| crystal | symmetry | case | functional | remark | substitution energy [eV] |
|---|---|---|---|---|---|
| PdIn | Pm-3m, #221 | Pd-site Bi, 1 in 16 | PET-OMat-S (machine-learned potential) | - | 2.56 |
| monoclinic Nb6C5 | C2/m | Pb substituting for Nb (site 2 of 2), 1 in 18 | TM | doubtful: it includes the strain energy of another functional's geometry | 6.76 |
| Al$_{4}$As$_{3}$Sb | Cm, #8 | As-site Si (site 3 of 4), 1 in 12 | SG4 | - | 1.65 |
| L12 VRh$_{3}$ | - | vanadium-site Ti, 1 in 8 | GGA-PBEsol | - | -1.10 |
| BaPdSi$_{3}$ | I4mm, #107 | Si-site Sb (5-fold site), 1 in 15 | PET-OMat-S (machine-learned potential) | - | -0.13 |
| FeGa3 | P42/mnm | Co substituting for Fe, 1 in 8 | SevenNet-0 (machine-learned potential) | - | -0.08 |
| BaMgSiS$_{4}$ | P2$_{1}$/m, #11 | Mg-site Sb, 1 in 4 | HSE | - | 4.00 |
| Ti$_{4}$CoCu$_{3}$ | P4mm, #99 | Cu-site Cd (next to 2 Co, 6 Cu and 6 Ti), 1 in 12 | HSE | - | 0.52 |
| β-CoGa | - | Co-site Hf, 1 in 16 | rev-vdW-DF2 | doubtful: it includes the strain energy of another functional's geometry | 1.14 |
| PdNiF6 | R-3 | Co substituting for Ni, 1 in 4 | GGA-PBEsol | - | -0.41 |
| Ta2Ge | Pnma | Si substituting for Ge, 1 in 8 | PET-OMat-S (machine-learned potential) | - | -0.60 |
| BaSe3 | Cmcm | As substituting for Se (5-fold site), 1 in 24 | TM | doubtful: it includes the strain energy of another functional's geometry | 1.54 |
| Zn$_{2}$SnSe$_{4}$ | I-42m, #121 | Sn-site Ti, 1 in 5 | r²SCAN | - | -1.78 |
| stannite SnHgCu2Te4 | - | bismuth-for-mercury substitution, site fraction 1/4 | r²SCAN+SOC | - | 1.19 |
| Ag$_{2}$HgGeSTe$_{3}$ | Cm, #8 | S-site Se, 1 in 4 | GGA-PBEsol | - | 0.10 |
| PdTeI | P4$_{2}$/mmc, #131 | Pd-site Cu, 1 in 8 | r²SCAN+rVV10 | - | 0.87 |
| fluorite-type nickel disilicide | - | Si-site Re, 1 in 32 | r²SCAN+rVV10+SOC | doubtful | 1.14 |
| Mo$_{2}$GaC MAX phase | P6$_{3}$/mmc, #194 | Mo-site Li, 1 in 16 | HSE | - | -0.39 |
| Sc8GeAs5 | I-4 | Sb substituting for As (site 1 of 2), 1 in 10 | MACE-MPA-0 (machine-learned potential) | - | 1.04 |
| BaZn$_{3}$Ga$_{4}$ | P4/mmm, #123 | Ga-site Cd, 1 in 16 | PET-OMat-S (machine-learned potential) | - | 0.23 |
| Zr2Pt3Se10 | P-3m1 | Cl substituting for Se (site 4 of 5), 1 in 30 | r²SCAN+rVV10 | - | -0.70 |
| InGaS$_{3}$ | P6$_{1}$, #169 | In-site Ir, 1 in 6 | MS-PBEl | doubtful: it includes the strain energy of another functional's geometry | 2.40 |
| A15 V3Au | Pm-3n | Sc substituting for V, 1 in 24 | HSE | doubtful: it includes the strain energy of another functional's geometry | 0.02 |
| NbMoCoAl9 | P312 | Zn substituting for Al (site 3 of 4), 1 in 27 | HSE | - | 0.76 |
| Ti$_{2}$W$_{7}$ | P-3m1, #164 | W-site vanadium (next to 4 Ti and 10 W), 1 in 28 | r²SCAN | - | 0.21 |
| CaV$_{2}$O$_{6}$ (calcium metavanadate) | C2/m, #12 | vanadium-site Nb, 1 in 6 | GAM | doubtful: it includes the strain energy of another functional's geometry | -1.13 |
| ScFeAl$_{5}$ | P4/mmm, #123 | Fe-site Mo, 1 in 4 | OFR2 | - | 1.59 |
| Ta$_{2}$O$_{5}$ (ditantalum pentoxide) | Cmmm, #65 | Ta-site Y, 1 in 8 | r²SCAN+D3(BJ)-ATM | - | 3.54 |
| W$_{3}$Mo$_{3}$RuIr | R3, #146 | Ir-site Cu, 1 in 4 | r²SCAN-L | doubtful: it includes the strain energy of another functional's geometry | 1.15 |
| MgSe (magnesium selenide) | P4$_{2}$/mnm, #136 | Se-site P, 1 in 16 | r²SCAN | - | 3.00 |
| V$_{2}$MoCr | Fm-3m, #225 | Mo-site Mn, 1 in 8 | r²SCAN | - | -0.08 |
| LaSF | P-6m2 | Se substituting for F, 1 in 18 | GGA-PBEsol | - | 6.88 |